First-principles data

Q: What does DFT-PBEsol give for substitutional Ga on the Au site (GaAu) in aurostibite (gold diantimonide) (substitution level 1/8)?
A: The ΔE_sub is 0.43 eV.

Task: estimate the rev-vdW-DF2 result for substitutional Sb on the Bi site (SbBi) in GeBi2Te4 [R-3m] (substitution level 1/8).
Answer: ΔE_sub 0.24 eV